Simulation summary

Within PET-OMAD-S (machine-learned potential), 2H-SiC (+1.5% biaxial (11-20) strain at constant perpendicular cell length) is found to have an energy relative to the unstrained cell of 7.852 meV/atom and a mean in-plane stress, positive in tension of 7.882 GPa.

Within PBEsol, Ag3SO4F in P-43m (-2% uniaxial strain along [110]) is found to have an energy relative to the unstrained cell of 0.195 meV/atom and a uniaxial stress, positive in tension of -0.233 GPa.

monoclinic Ba6S5Te in No. 12 (shear strain of +2.25% between the [001] and [010] directions) was studied in r²SCAN, where its energy relative to the unstrained cell equals 1.323 meV/atom and its shear stress equals 0.540 GPa.

Within r²SCAN, cubic AlIrTaLi in No. 216 ((001)-plane biaxial strain: +4.5%) is found to have an energy relative to the unstrained cell of 48.34 meV/atom and a mean in-plane stress, positive in tension of 11.58 GPa.

Within PBEsol, rhombohedral Lu4Ba3O9 in No. 155 ((0001)-plane biaxial strain: -2%) (remark: doubtful: two programs disagree under PBEsol) is found to have an energy relative to the unstrained cell of 10.53 meV/atom.

monoclinic RbAsS2 in No. 9 ((010)-plane biaxial strain: -1%) was studied in LDA, where its energy relative to the unstrained cell equals 0.976 meV/atom and its mean in-plane stress, positive in tension equals -0.558 GPa.

cubic AlOsMoLi in No. 216 (+2.4% biaxial (001) strain at constant perpendicular cell length) was studied in PET-OMat-S (machine-learned potential), where its energy relative to the unstrained cell equals 19.02 meV/atom and its mean in-plane stress, positive in tension equals 8.665 GPa.

Within rVV10, triclinic AuAgBr2Cl2 in No. 2 ((001)-plane biaxial strain: -1.5%) is found to have an energy relative to the unstrained cell of 0.873 meV/atom and a mean in-plane stress, positive in tension of -0.368 GPa.

Within LDA, orthorhombic TlRb2I3 in No. 71 ((001)-plane biaxial strain: -0.75%) is found to have an energy relative to the unstrained cell of 0.394 meV/atom and a mean in-plane stress, positive in tension of -0.206 GPa.

GeSi3 in P-4m2 (-0.75% biaxial strain in the (001) plane) was studied in PBEsol, where its energy relative to the unstrained cell equals 1.213 meV/atom and its mean in-plane stress, positive in tension equals -1.232 GPa.

Within LDA, monoclinic AlScCs2Te4 in No. 5 (+3% biaxial (001) strain at constant perpendicular cell length) is found to have an energy relative to the unstrained cell of 6.412 meV/atom and a mean in-plane stress, positive in tension of 0.840 GPa.

monoclinic Al3GaP3Sb in No. 8 (uniaxial strain ∥ [010]: -3%, transverse dimensions constant) was studied in r²SCAN-L, where its energy relative to the unstrained cell equals 9.238 meV/atom and its uniaxial stress, positive in tension equals -4.540 GPa.

3R-WS2 (+2.4% uniaxial deformation along [1-100]) was studied in r²SCAN+D3(BJ), where its energy relative to the unstrained cell equals 7.314 meV/atom and its uniaxial stress, positive in tension equals 5.423 GPa.

Within r²SCAN+D3(BJ), Mg3Zn2O5 in C2/m (-1.5% biaxial strain in the (010) plane) is found to have an energy relative to the unstrained cell of 5.199 meV/atom and a mean in-plane stress, positive in tension of -6.052 GPa.

Within SevenNet-l3i5+D3(BJ) (machine-learned potential), tetragonal Bi2Mg2Sr in No. 139 ((001)-plane biaxial strain: +1%) is found to have an energy relative to the unstrained cell of 0.991 meV/atom and a mean in-plane stress, positive in tension of 0.508 GPa.

Within SOGGA, tetragonal In5As4Sb in No. 119 (+2.4% uniaxial deformation along [001]) is found to have an energy relative to the unstrained cell of 2.346 meV/atom and a uniaxial stress, positive in tension of 1.108 GPa.

Sr2CN2F2 in P-3m1 (-1% uniaxial strain along [1-100]) was studied in optB88-vdW, where its energy relative to the unstrained cell equals 0.362 meV/atom and its uniaxial stress, positive in tension equals -0.686 GPa.

Within PBEsol, tetragonal SnHg2SiAs4 in No. 82 ((001)-plane biaxial strain: -1%) is found to have an energy relative to the unstrained cell of 1.202 meV/atom and a mean in-plane stress, positive in tension of -0.730 GPa.

Within PBEsol, BaBi2Al2O7 in R32 (+0.75% biaxial strain in the (0001) plane) is found to have an energy relative to the unstrained cell of 0.826 meV/atom and a mean in-plane stress, positive in tension of 0.999 GPa.

Within r²SCAN, rhombohedral SnHfCd2O6 in No. 146 ((0001)-plane biaxial strain: -3%) is found to have an energy relative to the unstrained cell of 25.00 meV/atom and a mean in-plane stress, positive in tension of -10.75 GPa.

tetragonal WFr2OCl5 in No. 107 ((001)-plane biaxial strain: +2%) was studied in HSE06, where its energy relative to the unstrained cell equals 1.150 meV/atom and its mean in-plane stress, positive in tension equals 0.221 GPa.

orthorhombic Al3BP3As in No. 25 ((001)-plane biaxial strain: -0.75%) was studied in PBEsol, where its energy relative to the unstrained cell equals 0.994 meV/atom and its mean in-plane stress, positive in tension equals -1.162 GPa.

monoclinic CdAg2GeSe2Te2 in No. 5 (+1% uniaxial deformation along [010]) was studied in LDA, where its energy relative to the unstrained cell equals 0.226 meV/atom and its uniaxial stress, positive in tension equals 0.250 GPa.

Within PBEsol, hexagonal-diamond Ge (+2.4% biaxial (11-20) strain at constant perpendicular cell length) is found to have an energy relative to the unstrained cell of 13.27 meV/atom and a mean in-plane stress, positive in tension of 3.692 GPa.

hexagonal ZnTe in No. 181 ((11-20)-plane biaxial strain: +1.2%) was studied in PBEsol, where its energy relative to the unstrained cell equals 2.110 meV/atom and its mean in-plane stress, positive in tension equals 1.211 GPa.

monoclinic ZrS3 in No. 11 (+0.75% uniaxial deformation along [100]) was studied in rev-vdW-DF2, where its energy relative to the unstrained cell equals 0.358 meV/atom and its uniaxial stress, positive in tension equals 0.738 GPa.

Within LDA, wurtsalt ZnZrN2 in P3m1 (+3% biaxial strain in the (0001) plane) is found to have an energy relative to the unstrained cell of 28.62 meV/atom and a mean in-plane stress, positive in tension of 12.38 GPa.

Within PBEsol, trigonal Pb2Sn3Si3 in No. 156 ((10-10)-plane biaxial strain: +1%) is found to have an energy relative to the unstrained cell of 1.796 meV/atom.

orthorhombic In2ScYN4 in No. 25 (-1% uniaxial deformation along [001]) was studied in r²SCAN, where its energy relative to the unstrained cell equals 1.281 meV/atom and its uniaxial stress, positive in tension equals -2.980 GPa.

Within r²SCAN, tetragonal Al2SrTe4 in No. 125 (-3% biaxial (110) strain at constant perpendicular cell length) is found to have an energy relative to the unstrained cell of 15.17 meV/atom and a mean in-plane stress, positive in tension of -2.587 GPa.

Within r²SCAN, cubic Li2O in No. 225 (shear strain of +2.25% between the [001] and [110] directions) is found to have an energy relative to the unstrained cell of 0.801 meV/atom and a shear stress of 1.430 GPa.

tetragonal CoWZrSi2 in No. 119 ((110)-plane biaxial strain: +3%) was studied in SevenNet-l3i5 (machine-learned potential), where its energy relative to the unstrained cell equals 23.84 meV/atom and its mean in-plane stress, positive in tension equals 8.045 GPa.